Mg$_{4}$La$_{2}$PtLi (space group Amm2, No. 38)
functional: PBEsol
lowest zone-centre optic mode frequency (negative when imaginary): 66.08 cm⁻¹

Au$_{4}$Pb (space group I4/m, No. 87)
functional: PET-OMAD-S (machine-learned potential)
lowest zone-centre optic mode frequency (negative when imaginary): 28.20 cm⁻¹

Pd$_{7}$PbSb$_{2}$ (space group Fmmm, No. 69)
functional: PET-OMat-S (machine-learned potential)
lowest zone-centre optic mode frequency (negative when imaginary): 54.87 cm⁻¹

Fe$_{5}$CoNi$_{4}$ (space group Cmmm, No. 65)
functional: SevenNet-l3i5 (machine-learned potential)
lowest zone-centre optic mode frequency (negative when imaginary): 114.1 cm⁻¹

CuGePS (space group R3m, No. 160)
functional: PET-OMAD-S (machine-learned potential)
lowest zone-centre optic mode frequency (negative when imaginary): 65.74 cm⁻¹

Nb2WAl (space group P4/mmm)
functional: PBEsol
lowest zone-centre optic mode frequency (negative when imaginary): 151.8 cm⁻¹

Cd$_{2}$Zn$_{4}$S$_{5}$Se (space group P3m1, No. 156)
functional: PET-OMat-S (machine-learned potential)
lowest zone-centre optic mode frequency (negative when imaginary): 29.48 cm⁻¹

Au$_{2}$Cr$_{2}$O$_{7}$ (space group C2/m, No. 12)
functional: SevenNet-0 (machine-learned potential)
remark: doubtful: it relaxed to a cell whose proportions differ from the given one's by over 8%
lowest zone-centre optic mode frequency (negative when imaginary): -46.02 cm⁻¹

SrPt2P2 (space group I4/mmm)
functional: PET-OMat-S (machine-learned potential)
lowest zone-centre optic mode frequency (negative when imaginary): -63.53 cm⁻¹

Cu$_{2}$ZnSiSSe$_{3}$ (space group Cm, No. 8)
functional: PBEsol
lowest zone-centre optic mode frequency (negative when imaginary): 63.58 cm⁻¹
E$_{onset}$ (α = 10 μm⁻¹): 1.845 eV
reflectivity at 589 nm: 30.78 %
refractive index at 589 nm: 3.366
Im(ñ) at 589 nm: 0.625
refractive index at 193 nm: 2.215

Cu$_{5}$PO$_{4}$Te (space group P4/nmm, No. 129)
functional: PBEsol
lowest zone-centre optic mode frequency (negative when imaginary): -54.57 cm⁻¹

Lu$_{3}$TlC (space group Pm$\bar{3}$m, No. 221)
functional: PET-MAD-S 1.6 (machine-learned potential)
lowest zone-centre optic mode frequency (negative when imaginary): 80.12 cm⁻¹